Formula	Space group	Case	Theory	Remark	Result
gaseous Co2(CO)8	-	name: dicobalt octacarbonyl	ωB97M-V//ωB97X-D3(BJ)	-	proportion of Co 3d character in the vertically ionised molecular orbital 70 %; proportion of C 2p character in the vertically ionised molecular orbital 13 %; proportion of O 2p character in the vertically ionised molecular orbital 9 %; proportion of C 2s character in the vertically ionised molecular orbital 5 %; RMS radius of the vertically ionized orbital 1.4 angstrom
clean Ir(100) surface after uptake of 20.4 H atoms/nm²	-	surface unit cell of 1.18 nm²	r2SCAN+rVV10	-	average Bader charge on added H atoms coordinated to 2 Ir -0.10 e; mean H-Ir bond length for added H bonded to 2 Ir 1.765 angstrom
MeOH adsorbed on Co(0001), with a full layer of H in fcc hollows	-	non-dissociative adsorption, θ = 1.19 nm⁻²	vdW-DF2	not checked against measurements	E_ads (negative for stable adsorption) -0.23 eV
amorphous InGaZnO_x (In/Ga/Zn molar ratio 3/1/2)	-	O atom (bonded to 3 In and 1 Zn; 2.86 Å from the defect) at an O vacancy (charge 0; the missing O was bonded to 2 In and 2 Zn; nearest metals Zn at 1.7 Å, In at 2.0 Å, Zn at 2.3 Å, In at 2.5 Å and In at 3.2 Å)	r2SCAN	not checked against measurements; a learned potential made the glass; it may ionize in a larger cell; with the core hole its sign may differ	initial-state O 1s core-level binding energy shift relative to the O average in the defect-free film 0.08 eV; O 1s BE shift (initial state only, same atom, defective minus pristine) -0.03 eV
amorphous In-Ga-Zn oxide (In:Ga:Zn = 1:1:4)	-	random O atom, defect-free	r2SCAN with half a core hole	such values missed their lab check; a learned potential made the glass	arithmetic mean of the oxygen K-edge onsets of the 4 sites with bonds to 1 indium, 1 gallium and 1 zinc atoms (defined at 0.25 Mb, 1 eV spectral broadening, energy axis calibrated with the measured ZnO peak) 531.74 eV; average O K-edge NEXAFS onset energy (4 sites each bonded to 1 In and 3 Zn, 0.25 Mb cross-section criterion, 1 eV broadening, aligned using the experimental ZnO peak) 531.92 eV; photon energy at which the O K-edge absorption cross-section rises to 0.25 Mb (mean of the 4 sites where the absorber is bonded to 4 Zn, 1 eV broadening, calibrated on the experimental ZnO peak) 532.04 eV; 32-site mean of the normalised first moment M_1/M_0 of the O K-edge XAS (528–548 eV integration window, 1 eV broadening, calibrated against the measured ZnO peak) 538.81 eV; min E_centroid across 32 sites for O K-edge XAS (528–548 eV, 1 eV broadening, calibrated on the measured ZnO peak) 537.53 eV; highest O K-edge XAS centroid among 32 sites (528–548 eV window, 1 eV broadening, aligned to the experimental peak of ZnO) 539.27 eV
free pair of neutral lithium and tungsten atoms	-	lowest electronic state found, head-on collision, vs. center-of-mass energy	scalar-relativistic MP2	not checked against measurements; lacks spin-orbit coupling, which matters here; less sure, as one determinant describes the pair poorly	minimum interatomic separation R_min in a collision at 1 eV 1.781 angstrom; minimum interatomic separation R_min in a collision at 3 eV 1.607 angstrom
Y–Ge co-doped polar o-phase HfO2 (Pca2_1) with Y on 12.5% and Ge on 6.25% of cation sites, compensated by vacancies on 3.12% of O sites	-	no applied stress, one quasirandom Hf26Y4Ge2O62 supercell, lowest-energy route found for polarity inversion of 32 f.u., path unconstrained	r2SCAN+rVV10	-	volume per cation site at the transition state 33.75 Å3; calculated E_gap (at the transition state) 4.06 eV
Ti–O bond in gas-phase TiO	-	-	PBE0-D3(BJ)//ωB97X-D3(BJ)	not checked against measurements; a ground state's spin is unsure	dissociation energy at 0 K 6.92 eV
lanthanum disilicide	I4_1/amd	0.2 at% Si above stoichiometry	RPBE + transition-state theory with r2SCAN vibrations	the same calculation in r2SCAN missed its lab check on diffusion in compounds; leaves out a mechanism that could be faster; a lower path may exist	local Arrhenius slope −k_B ∂ln D/∂(1/T) at 300 °C for net-transport, non-tracer D of Si along c 1.57 eV; log₁₀(D_c / cm² s⁻¹) for net Si transport at 100 °C (non-tracer) -21.7; log₁₀(D_c / cm² s⁻¹) for net Si transport at 300 °C (non-tracer) -14.3; log₁₀(D_c / cm² s⁻¹) for net Si transport at 400 °C (non-tracer) -12.3
diamond cubic silicon	-	substitutional Sn impurity adjacent to the Si self-interstitial, charge +1, spin 1/2, about Cs symmetry, nucleus: Si with 5 Si at 2.34 to 2.45 Å, 2.44 Å from the atom with the most spin	r2SCAN on HSE06 geometries	this charge is never the stable one	Voronoi spin population of the atom 0.047 electrons
tantalum carbide	Fm-3m	interstitial N (N_i) diffusion	r2SCAN	not checked against measurements	E_m (3D diffusion, without ZPE) 1.09 eV; activation barrier for 3D migration including zero-point vibrational energy 1.04 eV
Ni3Al4	Ia-3d	-	optB88-vdW//rev-vdW-DF2	not checked against measurements	Gibbs formation energy at 200 °C, harmonic phonons -0.628 eV atom⁻¹; Gibbs formation energy at 300 °C, harmonic phonons -0.624 eV atom⁻¹; Gibbs formation energy at 400 °C, harmonic phonons -0.621 eV atom⁻¹
uncovered (111) face of copper	-	O atom (bonded to C, and to Cu of the surface) of intact adsorbed tBuCOOH, surface coverage 1.14 nm⁻²	RPBE ΔSCF on r2SCAN+rVV10 geometries	its lab check passed, but had no case like this	O 1s binding energy (referenced to the Fermi level, calibrated to one measured line) 532.00 eV
clean (100)-oriented TiN surface	-	Si atom (bonded to H and 3 N, and to N of the surface) of intact adsorbed SiH(NMe2)3, surface coverage 0.86 nm⁻²	PBEsol ΔSCF on r2SCAN+rVV10 geometries	its lab check passed, but had no case like this; the hole is probably overscreened in this small cell	Si 2p3/2 binding energy (referenced to the Fermi level, calibrated to one measured line) 102.07 eV
amorphous InGaZnO_x (In/Ga/Zn molar ratio 1/1/2)	-	In atom (neighbours O at 2.11, 2.14, 2.16, 2.21, 2.27 and 2.29 Å; nearest metal Zn at 2.85 Å; 3.87 Å from the defect) at interstitial H (charge 0; as H on metal; nearest metals Zn at 1.7 Å, Zn at 2.3 Å, In at 2.7 Å, Ga at 2.7 Å and Zn at 3.0 Å)	LAK on r2SCAN geometries	a learned potential made the glass; the isotropic part lacks core polarization; this form is never the stable one in HSE06	isotropic ¹¹⁵In HFCC -31.4 MHz; smallest-magnitude principal value of the ¹¹⁵In hyperfine tensor -29.8 MHz; principal ¹¹⁵In hyperfine coupling constant of intermediate magnitude -31.7 MHz; ¹¹⁵In hyperfine interaction along the principal axis of strongest coupling -32.5 MHz
amorphous InGaZnO_x (In/Ga/Zn molar ratio 5/1/3)	-	O atom (bonded to 4 In; 2.81 Å from the defect) at interstitial H (charge -1; as H on metal; nearest metals In at 2.0 Å, In at 2.1 Å, In at 2.3 Å, Zn at 2.8 Å and Ga at 3.4 Å)	HSE06 on r2SCAN geometries	such values missed their lab check; a learned potential made the glass; usually not the lowest form at this charge	C_Q(¹⁷O) -3.08 MHz
Si-terminated CoSi2(111) with one Co atom 3.8 Å below the surface replaced by Br	-	-	rev-vdW-DF2	-	Br z-coordinate relative to the top atoms of the clean slab (positive towards vacuum) -3.48 angstrom; off-center displacement of Br 0.29 angstrom; Br–Si NN distance 2.64 angstrom; QTAIM charge of Br -0.69 e; maximal displacement magnitude among host atoms 0.87 angstrom
reaction CClBrI2(g) + e⁻ → CClI2⁺(g) + Br(g) + 2e⁻	-	-	ωB97M-V//ωB97X-D3(BJ)	-	thermochemical threshold at 0 K 9.80 eV
O_i near the interfaces of HfO2 with a SiO2 interlayer on Si(001)	-	amorphous SiO2 side, 1.1 Å from Si/SiO2 interface 1 at the upper Si(001) face, 0 charge state bonded to 2 Si, -2 state to 2 Si	HISS	one site in one model; the defect moves or rebonds away from this site; not converged with the cell's size; its depth differs with its charge; the same calculation in HSE06 missed its lab check	E_t − E_v (0/-2), Si 1.25 eV
bare W(110)	-	Al atom (in CH3Al; bonded to C, and to 4 W of the surface) of reacted AlMe3 (split into CH3Al (on W) and 2 × CH3 (on W)), coverage 0.88 per nm²	r2SCAN ΔSCF on r2SCAN+rVV10 geometries	its lab check passed, but had no case like this; its calibration, in a metal, may not carry over; other products may be lower	Al 2p3/2 binding energy (referenced to the Fermi level, calibrated to one measured line) 71.83 eV
solid Zr(C9H19O4Si2)2(OSiMe3)2 (C9H19O4Si2 has SMILES C[Si](C)(C)OC(=O)C=C([O-])O[Si](C)(C)C)	-	molecular solid crystallizing in C2/c, primitive cell containing 2 formula units	rev-vdW-DF2	this method missed its lab check on differences between like compounds; probably too high, as the crystal has no thermal expansion or disorder; the volume may be wrong, to judge by measurements	ΔS_sub(298 K, 1 bar) 344 J/(mol K)
gas-phase reaction InI → In + I	-	-	PBE0-D3(BJ)	-	initial-state In-I bond length for the ligand that is lost 2.774 angstrom; total Wiberg-Mayer bond order to the leaving ligand 1.13; relaxed force constant of the bond that breaks 106 N/m; q_Bader(leaving ligand) in the reactant -0.58 e; ΔE_elec for dissociation into unrelaxed fragments 358 kJ/mol
low quartz (silica)	-	Ge incorporated on the Si sublattice adjacent to an O vacancy, charge +1, spin 1/2, about C1 symmetry, nucleus: O with 1 Si at 1.61 Å and 1 Ge at 1.75 Å, 1.75 Å from the atom with the most spin, the 2nd highest in isotropic coupling's size of 3 such	r2SCAN on HSE06 geometries	this charge is never the stable one	¹⁷O quadrupolar coupling constant C_Q -6.38 MHz; Voronoi spin population of the atom 0.073 electrons
the Σ3 (44-5)/(-2-27)[1-10] asymmetric tilt grain boundary in fcc Rh	-	-	r2SCAN	-	minimum Rh-Rh distance 2.54 angstrom